Computed values

1. Si0.5Ge0.5(100)-(2×1) with the dangling bond of every dimer atom saturated by one H, O atom (bonded to 2 Si of the surface) of reacted RuO4 (split into O3Ru (on Ge and Si) and O (on Si)), at a coverage of 0.82/nm²: PBEsol ΔSCF on r²SCAN+rVV10 geometries (remark: its lab check passed, but had no case like this; one random arrangement of the alloy; other products may be lower) O 1s core-electron binding energy (CEBE) from the adsorbate-free substrate's vacuum level on a scale anchored to one measured line 535.83 eV